Computed values

When the Ga_Al–V_Al center in theta-alumina (charge -2, spin 1/2, on the Al site with 4 O at a mean 1.77 Å and the Al site with 4 O at a mean 1.77 Å, about C1 symmetry, nucleus: Al with 6 O at 1.84 to 2.05 Å, 1.89 Å from the atom with the most spin) is calculated with DD-PBE0 on HSE06 geometries, the quadrupole coupling eQVzz/h of ²⁷Al is 4.01 MHz and the net spin on the atom (in its Voronoi cell) is -0.006 electrons.